First-principles data

When the reaction Ru(PhEt)(Et-chd·H)* + H2 → RuH(PhEt)(Et-chd·H)* + H* (with that H on an atom that held the fragment) on β-Si3N4(0001) with 6.0 OH and 6.0 NH per nm², carrying the product of O-H* + Ru(PhEt)(Et-chd) → O-Ru(PhEt)(Et-chd·H)* (1.50 nm² cell) is calculated with rev-vdW-DF2//r²SCAN+rVV10 (remark: not checked against measurements; a lower path may exist; the slab has a lower form), the transition-state energy relative to the adsorbed state is 0.83 eV and the transition-state energy relative to the separated reactants is 0.74 eV.

When the reaction Ru(chd)(CO)3 → C9H7O3Ru* + H* (by C-H scission, on the surface's metal atoms; Ru(chd)(CO)3 = tricarbonyl(1,3-cyclohexadiene)ruthenium) on bare cubic TaN(100), distorted (1.54 nm² of surface per supercell) is calculated with RPBE//r²SCAN+rVV10 (remark: r2SCAN+rVV10 missed its lab check on barriers; a structure isn't fully relaxed; its electronic state is in doubt; other bonds change too; the ideal slab's distortion is peculiar to this cell), the transition-state energy relative to the adsorbed state is 1.62 eV and the transition-state energy relative to the separated reactants is 1.21 eV.

We ran rev-vdW-DF2//r²SCAN+rVV10 on the reaction O-H* + Ru(tmm)(CO)3 → O-Ru(CO)3(tmm·H)* (Ru(tmm)(CO)3 = tricarbonyl(trimethylenemethane)ruthenium) on aminated monoclinic HfO2(001), with 3.8 bridging NH2 and 3.8 bridging OH per nm² (1.06 nm² cell) (remark: r2SCAN+rVV10 missed its lab check on barriers; a lower path may exist; a lower, reacted state exists; crowded by its periodic images; the slab has a lower form) and found that its transition-state energy relative to the adsorbed state is 2.53 eV.

We ran HSE06-D3(BJ)//r²SCAN+rVV10 on the reaction MoO2Br* + H2 → MoHOBr(OH)* on amorphous Al2O3 with 7.2 OH per nm², carrying the product of O-H* + MoO2Br2 → O-MoO2Br* + HBr (1.11 nm² of surface per supercell) (remark: not checked against measurements; one patch of a glass that a learned potential made; the slab has a lower form) and found that its transition-state energy relative to the adsorbed state is 1.70 eV, its transition-state energy relative to the separated reactants is 1.57 eV and its reaction energy to the adsorbed products, relative to the separated reactants is 0.24 eV.